HLE17 gives nitrogen at the oxygen position in Ba₂CdPoO₆ (#225) (on 1 of 24 sublattice sites) (remark: doubtful: the moment doesn't fit the electron count, so bands are partly filled on this k-mesh) a net spin magnetization integrated over the cell of 1.518 μ_B and a largest local magnetic moment (spin contribution) of 0.944 μ_B.

DFT (r2SCAN) predicts that Au substituting for Pt in Rb3PtH5 (P4/mbm) (1 in 4) has a net spin magnetization integrated over the cell of 1 μ_B and a largest local magnetic moment (spin contribution) of 0.030 μ_B.

DFT (LDA) gives Te substituting for As (site 2 of 4) in Al3B3As4Sb2 (P3m1) (1 in 12) (remark: doubtful) a net spin magnetization integrated over the cell of 0.064 μ_B and a largest local magnetic moment (spin contribution) of 0.013 μ_B.

HSEsol gives Sb substituting for V in TaWV2Se8 (Imm2) (1 in 4) a net spin magnetization integrated over the cell of 4.01 μ_B and a largest local magnetic moment (spin contribution) of 1.477 μ_B.

DFT-PBEsol gives cobalt at the silver position (site 1 of 2) in silver ditungstate (#2) (on 1 of 8 sublattice sites) a net spin magnetization integrated over the cell of 2.074 μ_B and a largest local magnetic moment (spin contribution) of 2.004 μ_B.

optB88-vdW predicts that nitrogen at the sulfur position in MoSTe (#62) (on 1 of 8 sublattice sites) (remark: doubtful) has a net spin magnetization integrated over the cell of 0.328 μ_B and a largest local magnetic moment (spin contribution) of 0.063 μ_B.

MVS gives cadmium at the cobalt position (12-fold site) in gamma′-tetracobalt nitride (on 1 of 32 sublattice sites) (remark: doubtful) a net spin magnetization integrated over the cell of 53.11 μ_B.

r2SCAN+D3(BJ)-ATM gives nitrogen at the oxygen position in AgZn₂AlO₄ (#121) (on 1 of 20 sublattice sites) a net spin magnetization integrated over the cell of 1 μ_B and a largest local magnetic moment (spin contribution) of 0.392 μ_B.

rev-vdW-DF2 predicts that a neutral vacant arsenic site (site 4 of 4) in Al₇P₃As₄ (#160) (periodic cell with 42 atoms) (remark: doubtful) has a net spin magnetization integrated over the cell of 0.111 μ_B and a largest local magnetic moment (spin contribution) of 0.006 μ_B.

DFT (LDA) gives a neutral gold interstitial in RbAuS₂O₈ (#2) (periodic cell with 36 atoms) a net spin magnetization integrated over the cell of 1 μ_B and a largest local magnetic moment (spin contribution) of 0.373 μ_B.

DFT-PBEsol gives gallium at the zinc position in Zn₂Si₃O₈ (#12) (on 1 of 6 sublattice sites) a net spin magnetization integrated over the cell of 0.926 μ_B and a largest local magnetic moment (spin contribution) of 0.133 μ_B.

DFT-PBEsol predicts that Mn substituting for Mg in chalcopyrite MgSiAs2 (I-42d) (1 in 10) has a net spin magnetization integrated over the cell of 5 μ_B and a largest local magnetic moment (spin contribution) of 4.062 μ_B.

DFT-PBEsol predicts that a neutral Rb vacancy in RbScIn2Cl6 (R3) (40-atom cell) has a net spin magnetization integrated over the cell of 1 μ_B and a largest local magnetic moment (spin contribution) of 0.345 μ_B.

DFT-PBEsol gives molybdenum at the strontium position in tetragonal strontium hafnate (on 1 of 8 sublattice sites) a net spin magnetization integrated over the cell of 4 μ_B and a largest local magnetic moment (spin contribution) of 2.536 μ_B.

r2SCAN+D3(BJ) gives niobium at the germanium position in ilmenite-type zinc metagermanate (7.14% Nb doping) a net spin magnetization integrated over the cell of 0.926 μ_B and a largest local magnetic moment (spin contribution) of 0.487 μ_B.

DFT (r2SCAN) predicts that a neutral vacant thallium site in RbTlC₂O₆ (#148) (periodic cell with 40 atoms) has a net spin magnetization integrated over the cell of 3 μ_B and a largest local magnetic moment (spin contribution) of 0.175 μ_B.

mBJ predicts that Ni substituting for Li (site 2 of 2) in Li3AlGa2O6 (C2/m) (1 in 12) has a net spin magnetization integrated over the cell of 1 μ_B and a largest local magnetic moment (spin contribution) of 0.990 μ_B.

SCAN gives a neutral Rb vacancy in ferroelectric RbH2PO4 (Fdd2) (32-atom cell) a net spin magnetization integrated over the cell of 1 μ_B and a largest local magnetic moment (spin contribution) of 0.221 μ_B.

DFT-PBEsol predicts that a neutral vacant indium site (site 2 of 2) in ScIn₂GaO₆ (#8) (periodic cell with 30 atoms) has a net spin magnetization integrated over the cell of 3 μ_B and a largest local magnetic moment (spin contribution) of 0.557 μ_B.

DFT (r2SCAN) predicts that tellurium at the germanium position in half-Heusler TiPtGe (#216) (25% Te doping) has a net spin magnetization integrated over the cell of 2 μ_B and a largest local magnetic moment (spin contribution) of 0.566 μ_B.

DFT (LDA) predicts that a neutral vacant indium site (site 3 of 8) in ordered InTe₀.₃₇₅Se₀.₅S₀.₁₂₅ (#156) (periodic cell with 48 atoms) (remark: doubtful) has a net spin magnetization integrated over the cell of 0.403 μ_B and a largest local magnetic moment (spin contribution) of 0.049 μ_B.

r2SCAN+rVV10 predicts that iron at the manganese position in a sheet of manganese disulfide (14.3% Fe doping) (remark: doubtful: the moment doesn't fit the electron count, so bands are partly filled on this k-mesh) has a net spin magnetization integrated over the cell of 19.75 μ_B and a largest local magnetic moment (spin contribution) of 3.047 μ_B.

r2SCAN+rVV10 predicts that a neutral vacant sodium site (site 1 of 2) in sodium hexachloromolybdate(III) (#163) (periodic cell with 40 atoms) has a net spin magnetization integrated over the cell of 11 μ_B and a largest local magnetic moment (spin contribution) of 2.284 μ_B.

DFT-PBEsol predicts that sodium at the barium position (10-fold site) in tribarium silicate (#140) (on 1 of 12 sublattice sites) has a net spin magnetization integrated over the cell of 1 μ_B and a largest local magnetic moment (spin contribution) of 0.230 μ_B.

mBJ gives manganese at the titanium position in cubic perovskite strontium titanate (on 1 of 8 sublattice sites) a net spin magnetization integrated over the cell of 3 μ_B and a largest local magnetic moment (spin contribution) of 2.509 μ_B.

HSE06+D3(BJ) predicts that bismuth at the selenium position (site 3 of 6) in ordered In₀.₆₂₅Ga₀.₃₇₅Te₀.₂₅Se₀.₇₅ (#1) (on 1 of 12 sublattice sites) (remark: doubtful) has a net spin magnetization integrated over the cell of 0.500 μ_B and a largest local magnetic moment (spin contribution) of 0.152 μ_B.

DFT (LDA) gives phosphorus at the tellurium position (site 1 of 2) in W₃Se₂Te₄ (#187) (on 1 of 16 sublattice sites) (remark: doubtful) a net spin magnetization integrated over the cell of 0.000 μ_B and a largest local magnetic moment (spin contribution) of 0.000 μ_B.

DFT-PBEsol predicts that bismuth at the copper position in cuprite cuprous oxide (on 1 of 16 sublattice sites) (remark: doubtful: the moment doesn't fit the electron count, so bands are partly filled on this k-mesh) has a net spin magnetization integrated over the cell of 1.629 μ_B and a largest local magnetic moment (spin contribution) of 0.169 μ_B.

DFT-PBEsol predicts that Co substituting for Be in BeTe (F-43m) (1 in 16) has a net spin magnetization integrated over the cell of 3 μ_B and a largest local magnetic moment (spin contribution) of 2.016 μ_B.

DFT (r2SCAN) predicts that a neutral vacant nitrogen site (site 1 of 8) in ordered Sc₀.₁₂₅In₀.₁₂₅Al₀.₇₅N (#156) (periodic cell with 64 atoms) (remark: doubtful) has a net spin magnetization integrated over the cell of 0.250 μ_B and a largest local magnetic moment (spin contribution) of 0.014 μ_B.

DFT-PBEsol predicts that a neutral vacant gallium site (site 2 of 3) in ordered Ga₀.₇₅Al₀.₂₅P₀.₇₅As₀.₂₅ (#25) (periodic cell with 32 atoms) (remark: doubtful) has a net spin magnetization integrated over the cell of 0.283 μ_B and a largest local magnetic moment (spin contribution) of 0.055 μ_B.

TM gives rhodium at the silicon position (site 5 of 5) in silicon carbide (#156) (on 1 of 20 sublattice sites) (remark: doubtful) a net spin magnetization integrated over the cell of 0.499 μ_B and a largest local magnetic moment (spin contribution) of 0.200 μ_B.